Simulation summary

* BaCdCu₄O₆ (C2/m): OFR2 (remark: doubtful: the cell and its end members may not have kept one structure) enthalpy of mixing ΔH_mix from the Cmmm end members BaCu₂O₃ and CdCu₂O₃ 34.23 meV per atom